Calculated properties

(0001) MoRe2C surface (space group P-3m1), slab: large / r2SCAN / r2SCAN-calculated adsorption energy E_ads for H2O -0.63 eV / r2SCAN-calculated adsorption energy E_ads for NH3 -0.98 eV / adsorption energy of H2O relative to that of NH3 at the r²SCAN level 0.35 eV
Sc2Ga5RhO12 (space group P-1) / r2SCAN / incompressibility 170 GPa
LaPd3Si (space group P4mm) / r2SCAN / shear modulus 34 GPa / Young's modulus (Y) 94 GPa
Zn3BeTe4 (space group P63mc) / DD-r2SCANH with spin-orbit coupling / computed band gap 2.6 eV